DFT results

formula	symmetry	system	theory	remark	result
Sc8GeAs5	I-4	-	HSE	-	D(E) averaged from about 0.4 eV below to about 0.4 eV above E_F 0.769 states/eV per atom
SrAuIn	Pnma	(100) surface plane, film thickness 15.3 Å	MACE-MPA-0 (machine-learned potential)	-	surface energy per unit area 0.68 J/m^2
TiTaMo2	P4mm	(110) surface plane, film thickness 4.4 Å	r²SCAN	-	surface energy per unit area 2.64 J/m^2
Ti2ZrMoTe8	-	neutral tellurium vacancy defect (v_Te) (next to 2 Ti and 1 Zr) in a sheet, calculated in a cell of 24 atoms	HSE	not the ground state	net spin magnetisation per cell 5.949 μB; maximum local spin moment 2.257 μB
RbCrSe2	R-3m	(11-20) surface plane, film thickness 7.6 Å	HISS	-	EA 3.01 eV
VPtS4	C2/m	neutral sulfur vacancy defect (Va_S) (next to 2 Pt and 1 V), calculated in a cell of 36 atoms	r²SCAN+D3(BJ)	-	D(E) averaged from about 0.4 eV below to about 0.4 eV above E_F 0.292 states/eV per atom; electron spin polarization in an energy window around E_F 56.02 %; net spin magnetisation per cell 6.441 μB; maximum local spin moment 1.357 μB
GaAlGe	-	thin (110)-oriented layer, ~11 Å thick, indexed on the ordered crystal's axes, outermost Al replaced by Cd	GGA-PBEsol	-	vacuum work function 4.19 eV
Ta4CS5	C2/m	-	r²SCAN	-	mean atomic volume 17.3 Å³/atom
InAl5N4P2	Cm	Ge substituting for Al (site 3 of 5), 1 in 15	HSE	doubtful: it includes the strain energy of another functional's geometry	substitution energy 2.56 eV
Cu6InO8Cl	Fm-3m	neutral He interstitial, 32-atom cell, from the pure elements	vdW-DF2	doubtful: it includes the strain energy of another functional's geometry	formation enthalpy 1.27 eV
CsAu2P	Cmcm	(010) surface plane, film thickness 7.2 Å	HSE12s	-	E_vac − E_VBM 3.39 eV
Ga2TeS	-	neutral sulfur-on-tellurium antisite (S_Te) in a sheet, calculated in a cell of 32 atoms	HSE	doubtful	EA 3.99 eV
In3Zn2Ga10P15	P1	large pair separation	PET-OMAD-S (machine-learned potential)	-	pair interaction energy (negative = attractive) 0.415 eV
WRh5	P-62m	-	MACE-MPA-0 (machine-learned potential)	-	elastic stiffness c44 112.9 GPa; isotropic Poisson ratio (VRH) 0.300; longitudinal wave velocity of the polycrystalline aggregate 5.915 km/s; transverse wave speed c_T in a polycrystalline solid 3.160 km/s; Debye temperature from elastic constants 433.1 K
Zr8Au	I4/mmm	(110) surface plane, film thickness 13.5 Å	r²SCAN+SOC	-	vacuum work function 3.91 eV
FeNi5	P4/mmm	(110) surface plane, film thickness 5.2 Å	SOGGA	doubtful: it includes the strain energy of another functional's geometry	surface energy per unit area 2.82 J/m^2
HfCoAl	P-62m	-	LDA	doubtful: it includes the strain energy of another functional's geometry	ΔH_f -0.62 eV atom⁻¹
Sc4Zn3Al	R-3m	(11-20) surface plane, film thickness 4.7 Å	HSE12	-	vacuum work function 3.65 eV
CrPd4	I4/m	(110) surface plane, film thickness 12.9 Å	HISS	not the ground state	magnetization M 0.84 μB per atom
dihafnium sulfide	P6_3/mmc	-	HSE	-	D(E) averaged from about 0.4 eV below to about 0.4 eV above E_F 0.313 states/eV per atom
Mn4Ir7Ge6	Im-3m	Ag substituting for Ir (6-fold site), 1 in 14	GGA-PBEsol	not the ground state	D(E) averaged from about 0.4 eV below to about 0.4 eV above E_F 0.580 states/eV per atom; electron spin polarization in an energy window around E_F 13.86 %; net spin magnetisation per cell 32.71 μB; maximum local spin moment 3.827 μB
HfNb2MoC4	C2/m	(010) surface plane, film thickness 4.7 Å	BEEF-vdW	-	vacuum work function 4.23 eV
CaLaAgTe3	P2_1/m	-	PBEsol+D3(BJ)	-	calculated min. direct gap 0.711 eV
Ti3Cu4Al2	P-3m1	(11-20) surface plane, film thickness 4.2 Å	r²SCAN	-	magnetization M 0.45 μB per atom
Y6NiSn2	P-62m	neutral nickel-on-tin antisite (Ni_Sn), calculated in a cell of 27 atoms	GAM	doubtful	net spin magnetisation per cell 0.003 μB
InAl5As6	C2	(100) surface plane, film thickness 6.1 Å	HSEsol	-	calculated min. direct gap 1.079 eV
Cd3ZnSe2Te2	Pmm2	Ga substituting for Cd (site 1 of 3), 1 in 12	LDA	doubtful: it includes the strain energy of another functional's geometry	substitution energy 0.73 eV
ZrV2O7	Pa-3	Ti substituting for V, 1 in 8	AM05	-	net spin magnetisation per cell 0.999 μB; maximum local spin moment 0.214 μB
Y3CoTe	P2_1/m	(010) surface plane, film thickness 5.8 Å	GGA-PBEsol	-	vacuum work function 2.85 eV
La2Ag3InAl4	P-4m2	zinc dopant on a silver site (Zn_Ag) (5-fold site), 1 out of 12	r²SCAN	-	lattice parameter a 4.447 Å; unit-cell parameter c 11.00 Å; average distance from the dopant site to its 5 nearest neighbors 2.569 Å; per-atom volume change ΔV/V_0 -0.460 %
OsInO4	P2_1/c	-	MACE-MPA-0 (machine-learned potential)	-	mean atomic volume 12.2 Å³/atom
Sc3CuO	Cmcm	-	MACE-MPA-0 (machine-learned potential)	-	wavenumber of the lowest-lying optical phonon at the Brillouin zone centre (negative if imaginary) 78.77 1/cm